DFT results

r2SCAN+U predicts that A-site-ordered perovskite Mn₄Cu₃PrO₁₂ has an imaginary dielectric function ε2 (interband only) at 3 eV of 6.1 and an imaginary dielectric function ε2 (interband only) at 5 eV of 6.0.

r2SCAN+rVV10 gives YB in R-3m (remark: metallic, and in good metals electrons carry most of the heat) an electronic part of the thermal conductivity (WF law, r2SCAN, 300 K) of 17 W/m·K, a bulk modulus divided by modulus of rigidity of 2.71, a longitudinal elastic wave velocity (vl) of 5.08 km s⁻¹, a shear wave velocity of 2.53 km s⁻¹, a Debye sound velocity vD of 2.83 km s⁻¹, a Debye temperature θD of 328 K and a minimum lattice thermal conductivity of 0.85 W/m·K.

r2SCAN+U shifted to the HSE06 gap predicts that K₂CoO₃ (potassium cobalt oxide) in Cmcm has a long-wavelength refractive index of 2.03, an electronic contribution to the dielectric constant of 4.11, a 589 nm refractive index of 2.22, a long-wavelength refractive-index anisotropy of 0.253, a 589 nm birefringence of 0.395 and a direct-transition absorption onset at α = 1 × 10⁴ cm⁻¹ of 2.60 eV.

DFT-r2SCAN predicts that BaMgIrIn2 in P4/mmm has a worst-axis resistivity scaling figure of merit ρ0 × λ of 34.9 ×10⁻¹⁶ Ω m² and a transport spin polarization Pt of 24 %.

DFT-r2SCAN predicts that Yb₂O₂CN₂ in P3̄m1 has a mh* (ab plane) of 2.0 m₀ and a c-axis hole effective mass of 7.1 m₀.

r2SCAN shifted to the HSE06 gap gives post-perovskite calcium tin oxide a direct-transition absorption onset at α = 1 × 10⁴ cm⁻¹ of 4.41 eV, a theoretical offset of the absorption onset above the band gap of 0.08 eV, a direct-transition absorption onset at α = 10 × 10⁴ cm⁻¹ of 5.31 eV, a direct optical absorption coefficient α at λ = 589 nm of 0.00 per μm and a theoretical maximum power conversion efficiency of a 0.5 μm thick solar cell from direct absorption of 0.0 %.

r2SCAN+rVV10 predicts that C₃₀H₃₀O₆S₂ in C2 has a hole effective mass along [010] of 4.3 m₀.

DFT-r2SCAN predicts that the Y-Sc-Ir compound YSc₂Ir₃ in P4/mmm has a D(EF) with spin-orbit interaction of 0.29 per eV per atom and a cohesive energy Ec including the spin-orbit interaction of 6.20 eV/atom.

r2SCAN+rVV10 gives C₁₈H₁₄O₃ in P1̄ a splitting of the top two valence bands of 0.02 eV.

r2SCAN with spin–orbit coupling predicts that Rb₃Au₃As₂ (rubidium gold arsenide) in R3̄m has a SOC-induced valence-band spin splitting of 0.00 meV, an α (VB spin splitting) of 0.00 eV Å, a CB spin splitting of 0.00 meV and a coefficient α of the linear-in-k spin splitting in the conduction band of 0.00 eV Å.

DFT-r2SCAN predicts that the Fe-Hf-Sn compound Fe₂HfSn in Fm3̄m has a per-atom electron population of the occupied Sn(5p) states of 3.1 and a band center ε_5p − EF of occupied Sn states of -3.75 eV.

DFT-r2SCAN gives LaIr₂Ge (lanthanum iridium germanide) in I4₁/amd a reflectance (λ = 450 nm) of 50 %, a reflectance (λ = 550 nm) of 52 %, a reflectance (λ = 633 nm) of 51 % and a reflectance (λ = 650 nm) of 51 %.

DFT-r2SCAN gives the Ti-In-Ga compound Ti₄In₃Ga in P4/mmm a ħω_p of 2.96 eV, an rms electron group velocity at EF of 3.39 ×10⁵ m/s, a ρ0 × λ of 20.9 ×10⁻¹⁶ Ω m², a minimum unscreened plasma frequency of 1.62 eV, a plasma frequency along the direction where it is highest of 3.44 eV and a ρλ product along the best axis of 15.2 ×10⁻¹⁶ Ω m².

DFT-r2SCAN predicts that the Sr-Rh-Sn compound SrRh₂Sn in P6₃/mmc has a N(EF) of 0.34 per eV per atom.

DFT-r2SCAN gives Mg3AuGa3 in C2/m a hyperbolic window width of 0.00 eV and an average interband contribution to Im(ε) in the 800–2500 nm range of 41.

DFT-HSE06 predicts that CeGaO₃ (cerium gallate) in Pnma has a theoretical minimum vertical gap between the valence and conduction bands of 3.39 eV.

r2SCAN+rVV10 predicts that Ba2Ag3AuBi4 in P-4m2 has a ħω_p of 3.98 eV, an rms electron group velocity at EF of 7.07 ×10⁵ m/s, a ρ0 × λ of 24.0 ×10⁻¹⁶ Ω m², a minimum unscreened plasma frequency of 1.71 eV, a plasma frequency along the direction where it is highest of 4.72 eV and a ρλ product along the best axis of 17.5 ×10⁻¹⁶ Ω m².

DFT-r2SCAN gives Fe2IrPd in Pmmm an electric field gradient Vzz at Fe of -1.34 ×10²¹ V/m², a Fe quadrupolar asymmetry parameter ηQ of 0.85, an electric field gradient Vzz at Pd of 3.53 ×10²¹ V/m², a Pd quadrupolar asymmetry parameter ηQ of 0.45, a size of the Pd NMR quadrupolar coupling CQ of 56.4 MHz and a frequency of the uppermost Pd NQR line of 16.3 MHz.

r2SCAN+rVV10 predicts that SnY₄Te₂S in Imma has a reflectance (λ = 450 nm) of 32 %, a reflectance (λ = 550 nm) of 33 %, a reflectance (λ = 633 nm) of 34 % and a reflectance (λ = 650 nm) of 34 %.

r2SCAN+U predicts that Y₄Ni₃MnO₁₂ (yttrium nickel manganese oxide) in P1̄ has a magnetization of 0.38 T.

r2SCAN+rVV10 gives ScRhCl6 in C2 an electron effective mass at 5° from [101] of 1.8 m₀, a me*[010] of 6.2 m₀ and an electron effective mass at 5° from [101̄] of 22 m₀.

DFT-HSE06 gives LaTa4O12 in Im-3m a theoretical bandgap of 0.00 eV.

DFT-r2SCAN gives Y₂Ru₅InB₂ (yttrium ruthenium indium boride) in P4/mbm an electric field gradient Vzz at Y of 9.80 ×10²¹ V/m², an Y quadrupolar asymmetry parameter ηQ of 0.52, an electric field gradient Vzz at In of 6.15 ×10²¹ V/m², an In quadrupolar asymmetry parameter ηQ of 0.00, a size of the In NMR quadrupolar coupling CQ of 115 MHz and a frequency of the uppermost In NQR line of 19.1 MHz.

DFT-r2SCAN gives YGa6Al5 in Cmmm a hyperbolic window width of 0.00 eV and an average interband contribution to Im(ε) in the 800–2500 nm range of 100.

DFT-r2SCAN gives the Fe-Mn-Sn compound Fe₂MnSn in I4mm an absolute local spin moment on Fe including SOC of 2.73 μB and an absolute local spin moment on Mn including SOC of 3.73 μB.

DFT-r2SCAN gives RuLaBN in P4/nmm an electric field gradient Vzz at N of -0.30 ×10²¹ V/m², a N quadrupolar asymmetry parameter ηQ of 0.00, a size of the N NMR quadrupolar coupling CQ of 0.149 MHz and a frequency of the uppermost N NQR line of 0.112 MHz.

DFT-r2SCAN gives Ag2ZnAl in P4/mmm an electric field gradient Vzz at Al of 0.18 ×10²¹ V/m², an Al quadrupolar asymmetry parameter ηQ of 0.00, a size of the Al NMR quadrupolar coupling CQ of 0.633 MHz and a frequency of the uppermost Al NQR line of 0.190 MHz.

DFT-r2SCAN gives Mg9GaSn2 in P4/mmm a CIELAB lightness L* of 90, a CIELAB a* of -1, a CIELAB yellow-blue coordinate b* of 2 and a C* (CIELAB color) of 2.

DFT-r2SCAN predicts that Co₂RuInN (cobalt ruthenium indium nitride) in P4/mmm has a per-atom electron population of the occupied In(5p) states of 2.2, a band center ε_5p − EF of occupied In states of -4.00 eV, a per-atom electron population of the occupied N(2p) states of 4.2 and a band center ε_2p − EF of occupied N states of -6.98 eV.

r2SCAN+rVV10 predicts that Ce₂SBr₂ in R3̄m has a band center ε_4p − EF of occupied Br states of -4.93 eV.

DFT-r2SCAN predicts that Mn3Ni4Zn in R-3m has a Mn-3d N(EF) per eV per Mn atom of 0.14, a Ni-3d N(EF) per eV per Ni atom of 0.38 and a Zn-3d N(EF) per eV per Zn atom of 0.005.

DFT-r2SCAN predicts that EuCuScS₃ (europium copper scandium sulfide) in Cmcm has a per-atom electron population of the occupied S(3p) states of 4.8 and a band center ε_3p − E_VBM of occupied S states of -4.32 eV.